Simulation summary

Formula  Case  Functional  Remark  Result
Si(100)-(2×1) with one Si–OH and one Si–H per dimer and all Si–OH sites along the same edge of the row  reaction O-H* + HfCl4 → O-HfCl3* + HCl at a full inhibitor layer of (dimethylamino)trimethylsilane (bound by SiMe3(NMe2) + H* → SiC3H9* + C2H7N; 3.4 per nm²), less one molecule per cell,, lateral cell area 1.18 nm², under 10 Pa of gas  transition-state theory on HSE06-D3(BJ)//r²SCAN+rVV10  not checked against measurements; from a constrained structure, not a true saddle; with estimated vibrations  log10(r_net / s⁻¹) per site at 150 °C, competing reactions neglected -0.2; log10(r_net / s⁻¹) per site at 250 °C, competing reactions neglected -0.3; log10(r_net / s⁻¹) per site at 350 °C, competing reactions neglected -0.4
Cl-Si(100) (2×1, singly terminated dimer atoms) relative to a-SiO2 at a surface OH coverage of 4.1 nm⁻²  initial uptake of MoOCl4 with no inhibitor, precursor supplied at 10 Pa  transition-state theory on r²SCAN+rVV10 (no better than guessing on published processes)  this method missed its lab check on sticking probabilities; first steps on ideal surfaces, not a film's selectivity; one patch of a glass that a learned potential made; the limits are for a further step that takes 1 s or no time; the slab has a lower form; this approach missed its lab check on selectivity; uptake on Cl-terminated Si may be too low  lower bound for the base-10 logarithm of the ratio of uptake rates on Cl-passivated Si versus SiO2 at 250 °C -15.9; lower bound for the base-10 logarithm of the ratio of uptake rates on Cl-passivated Si versus SiO2 at 400 °C -15.2; lower bound for the base-10 logarithm of the ratio of uptake rates on Cl-passivated Si versus SiO2 at 550 °C -14.5; upper bound on log10 of the ratio of the uptake rate on Cl-terminated Si to that on SiO2 at 250 °C -10.5; upper bound on log10 of the ratio of the uptake rate on Cl-terminated Si to that on SiO2 at 400 °C -8.4; upper bound on log10 of the ratio of the uptake rate on Cl-terminated Si to that on SiO2 at 550 °C -6.8
bare ruthenium(0001)  reaction Ru(EtCp)2 → C14H17Ru* + H* (by C-H scission; Ru(EtCp)2 = bis(ethylcyclopentadienyl)ruthenium) at a full inhibitor layer of hexanethiol (bound by HexSH → C6H13S* + ½ H2; 5.7 per nm²), less one molecule per cell,, lateral cell area 1.57 nm², under 10 Pa of gas  transition-state theory on rev-vdW-DF2//r²SCAN+rVV10  not checked against measurements; with estimated vibrations  lg(k/s⁻¹) for the reaction starting from the adsorbed state, 250 °C -2.6
amorphous MoO3 with a surface OH density of 4.1 per nm², a proxy for native molybdenum oxide, with the product of O-H* + MoF6 → O-MoF5* + HF in place  H2 adsorbed, 1.46 nm² periodic slab model  rev-vdW-DF2//r²SCAN+rVV10  not checked against measurements; one patch of a glass that a learned potential made; the precursor's own reaction is doubtful  adsorption energy for molecular (undissociated) adsorption, negative if favorable -0.08 eV